First-principles data

[r2SCAN molecular dynamics] mixed H/F-terminated Si(111) obtained by exchanging 7.8 H per nm² for F on the fully H-capped top Si atoms, one impact of a neutral 50 eV Ar atom, θi = 0°, b = 1.72 Å from F at +1.6 Å and 1.72 Å from Si at 0 Å relative to the top, T_slab = 0 K, depth positive below the host's top atom and negative above (remark: one trajectory, not a mean): distance from the projectile to the nearest atom at 27.7 fs = 1.40 angstrom, distance from the projectile to the nearest atom at 28.7 fs = 1.39 angstrom, distance from the projectile to the nearest atom at 115.2 fs = 2.91 angstrom, distance from the projectile to the nearest atom at 212.3 fs = 2.39 angstrom, distance from the projectile to the nearest atom at 338.3 fs = 2.61 angstrom, distance from the projectile to the nearest atom at 506.3 fs = 2.71 angstrom
[r2SCAN molecular dynamics] structurally rearranged model of a-Si3N4 with F and NH species, one impact of a neutral 50 eV Ar atom, incident at 75° from the normal, on a line that passes 0.80 Å from H 0.7 Å above the top and 1.53 Å from N at the top, slab at 0 K, depths below the host's highest atom, negative above it (remark: one trajectory, not a mean; a learned potential made the glass): distance from the projectile to the nearest atom at 0.8 fs = 2.97 angstrom, distance from the projectile to the nearest atom at 5 fs = 2.36 angstrom, distance from the projectile to the nearest atom at 9.2 fs = 1.79 angstrom, distance from the projectile to the nearest atom at 13.5 fs = 1.45 angstrom, distance from the projectile to the nearest atom at 18.2 fs = 1.75 angstrom, distance from the projectile to the nearest atom at 22.9 fs = 2.00 angstrom
[r2SCAN molecular dynamics] bare a-Al2O3 surface, one impact of a neutral 25 eV Ar atom, impinging along the normal 0.1 Å from the top atom (O), path 0.10 Å from O at the top and 1.49 Å from Al sunk 0.5 Å below the top, 0 K substrate, depth positive below the host's top atom, negative above (remark: one trajectory, not a mean; a learned potential made the glass): distance from the projectile to the nearest atom at 1.2 fs = 3.32 angstrom, distance from the projectile to the nearest atom at 7.1 fs = 2.67 angstrom, distance from the projectile to the nearest atom at 13.1 fs = 2.05 angstrom, distance from the projectile to the nearest atom at 19.8 fs = 1.62 angstrom, distance from the projectile to the nearest atom at 21.4 fs = 1.62 angstrom, distance from the projectile to the nearest atom at 31.9 fs = 2.03 angstrom
[r2SCAN molecular dynamics] Si0.5Ge0.5(100)-(2×1), with one Cl on each dimer atom, one impact of a neutral 50 eV Ar atom, incident at 55° from the normal, on a line that passes 1.64 Å from Cl 2.0 Å above the top and 1.44 Å from Cl 1.9 Å above the top, slab at 0 K, depths below the host's highest atom, negative above it (remark: one trajectory, not a mean): distance from the projectile to the nearest atom at 26.8 fs = 2.28 angstrom, distance from the projectile to the nearest atom at 31.2 fs = 2.19 angstrom, distance from the projectile to the nearest atom at 38.9 fs = 1.70 angstrom, distance from the projectile to the nearest atom at 46.4 fs = 2.22 angstrom, distance from the projectile to the nearest atom at 63.3 fs = 2.25 angstrom, distance from the projectile to the nearest atom at 81.2 fs = 2.02 angstrom
[r2SCAN molecular dynamics] O/Mo(110) (2×1), θ = 0.5 ML, threefold-hollow adsorption, one impact of a neutral 25 eV Ar atom, impact along the surface normal, aimed at 0.1 Å from the centre of the broadest gap between the top-lying atoms, b = 1.57 Å relative to Mo 0.1 Å below the top and b = 1.60 Å relative to Mo 0.1 Å below the top, slab at 0 K, depths from the host's highest atom, sign negative above it (remark: one trajectory, not a mean): distance from the projectile to the nearest atom at 35.7 fs = 1.81 angstrom, distance from the projectile to the nearest atom at 68 fs = 2.46 angstrom, distance from the projectile to the nearest atom at 119 fs = 2.77 angstrom, distance from the projectile to the nearest atom at 137 fs = 2.94 angstrom, distance from the projectile to the nearest atom at 155 fs = 3.19 angstrom, distance from the projectile to the nearest atom at 191 fs = 3.83 angstrom
[r2SCAN molecular dynamics] α-cristobalite SiO2(101) at 4.9 single silanols nm⁻² after addition of HF (2.5 nm⁻²), one impact of a neutral 50 eV Ar atom, incident at 90° to the surface plane, undeflected path 1.30 Å from O and 0.26 Å from Si, respectively 1.1 and 2.1 Å beneath the highest host atom, depth positive below that atom, target temperature 0 K (remark: one trajectory, not a mean): distance from the projectile to the nearest atom at 26.2 fs = 1.67 angstrom, distance from the projectile to the nearest atom at 32.1 fs = 1.42 angstrom, distance from the projectile to the nearest atom at 50.3 fs = 2.25 angstrom, distance from the projectile to the nearest atom at 128.3 fs = 3.03 angstrom, distance from the projectile to the nearest atom at 208.8 fs = 3.15 angstrom, distance from the projectile to the nearest atom at 262.2 fs = 3.49 angstrom
[r2SCAN molecular dynamics] free-standing single-layer hexagonal BN, one impact of a neutral 25 eV F atom, polar angle 0°, impact parameter 0.71 Å relative to the outermost B and 0.73 Å relative to the outermost N, 0 K, depth referenced to the highest host atom (negative above) (remark: one trajectory, not a mean): distance from the projectile to the nearest atom at 49.5 fs = 1.95 angstrom, distance from the projectile to the nearest atom at 76.5 fs = 1.38 angstrom, distance from the projectile to the nearest atom at 134.2 fs = 1.69 angstrom, distance from the projectile to the nearest atom at 226.3 fs = 1.31 angstrom, distance from the projectile to the nearest atom at 303.9 fs = 1.70 angstrom, distance from the projectile to the nearest atom at 416.8 fs = 1.59 angstrom